DFT results

compound  case  functional  remark  Ga 2p core-level binding energy shift relative to the Ga average in the defect-free film [eV]
a-InGaZnO4 cooled at a rate of 3 × 10¹² K/s  Ga atom (with a share of the trapped electrons; neighbours O at 1.86, 1.91 and 1.93 Å; nearest metal Zn at 2.54 Å; 1.45 Å from the defect) at an O vacancy (charge 0; the missing O was bonded to 1 In, 1 Ga and 2 Zn; nearest metals Ga at 1.5 Å, Zn at 1.5 Å, In at 2.2 Å, Zn at 2.5 Å and Zn at 3.6 Å)  HSE06 ΔSCF on r2SCAN geometries  not checked against measurements; a learned potential made the glass  -0.52